Calculated properties

formula & case & method & remark & Hf 4f7/2 core-level binding energy (CLBE, from the surface's pre-adsorption vacuum level, aligned to one measured peak) [eV] \\
\hline
aminated monoclinic HfO$_{2}$(001) slab with 3.8 NH$_{2}$ and 3.8 OH per nm², both in bridge sites & surface Hf atom (bonded to 6 O, and to O of the adsorbate; 1.6 Å below the adsorbate-free surface's top heavy atom) beside reacted HCOOH (split into CHO2 (on Hf) and H (on N)), surface coverage 0.95 nm⁻² & r2SCAN ΔSCF on r2SCAN+rVV10 geometries & its lab check passed, but had no case like this; the surface is metastable, as it has a lower form; its calibration, in a metal, may not carry over; other products may be lower; less sure for a transition metal in a compound & 20.91 \\